Computed values

Task: estimate the r²SCAN result for an interstitial Ta atom (Taᵢ) in gallium nitride (q = +3).
Answer: Ta–N interatomic distance (2 closest N neighbours) 1.97 angstrom, Ta–N bond-stretching stiffness for each of the 2 N atoms closest to Ta 15.3 eV/Å², distance between Ta and its 3rd closest N neighbor 2.02 angstrom, Ta–N bond-stretching force constant k (3rd closest N atom) 13.8 eV/Å², interatomic distance r(Ta–N) to the 4th closest N atom 2.32 angstrom and spring constant along the line from tantalum to the 4th closest nitrogen atom 1.2 eV/Å²